First-principles data

At the DFT-HSE06 level, a Sr–Li defect pair ($\mathrm{Sr_{Hf}}$–$\mathrm{Li_{i}}$) in monoclinic HfO$_{2}$ [P2$_{1}$/c] (charge 0, spin 1/2, about C1 symmetry, nucleus: Sr with 7 O at 2.27 to 2.52 Å, part of the defect, 4.43 Å from the atom with the most spin) (remark: this charge is never the stable one; the isotropic part lacks core polarization) shows an isotropic ⁸⁷Sr hyperfine coupling a of -9.07 MHz and an axial ⁸⁷Sr hyperfine coupling b (A∥ = a + 2b) of -2.88 MHz.
According to r2SCAN molecular dynamics, the Si primary knock-on atom (PKA) in SiO$_{2}$ (α-quartz phase, one run, 56.3 eV primary knock-on atom with 4 bonds to O, 180 atoms, T = 0 K, initial velocity along [0.27 -1 0.73 -0.64] at 49° to one of its bond vectors, aimed 1.2 Å off the O atom 3.3 Å ahead) has a number of vacant O sites left of 0.00, a number of vacant Si sites left of 1, a number of atoms left out of place (interstitial, shifted or on another element's site) of 6, a number of atoms that took a like atom's site of 0.00 and a final distance of the struck atom from its site of 5.9 Å.